First-principles data

trigonal CuNi [P3m1], external pressure of 8 GPa / rSCAN / net spin moment 0.27 μB/atom
InMn2Rh3 [P4/mmm] / LAK / atomic volume 15.8 A^3/atom
tetragonal Al2W5Ti [P-4m2] / SCAN / atomic volume 15.2 A^3/atom
cubic manganese aluminum [Pm-3m] / r2SCAN / theoretical density 4.912 g/cm³ / average nearest-neighbour interatomic distance 2.620 Å / lattice constant a 3.026 Å / ⟨d_NN⟩ (Al site, 8-fold coordination) 2.620 Å [experiment: a = 2.98 Å (CsCl type); MnAl (τ (L1_0), P4/mmm): density = 5.2 g/cm³]
monoclinic Al9Ag2Cu4 [C2/m], +1.5% uniaxial deformation along [010], cell otherwise fixed / EAM (force field) / strain energy per atom 1.688 meV per atom / axial stress under uniaxial loading (tensile positive) 2.238 GPa
tetragonal AgAsF4 [P4/mmm] / RPA@r2SCAN / formation energy from the elements -1.53 eV per atom
tetragonal TiCs2ClBr5 [I4mm] / r2SCAN (remark: doubtful) / electron effective mass 2.34 m₀
tetragonal Cr2Ti3 [I4/mmm] / SevenNet-l3i5 (machine-learned potential) / softest optical mode frequency at q = 0 (negative if unstable) 61.84 1/cm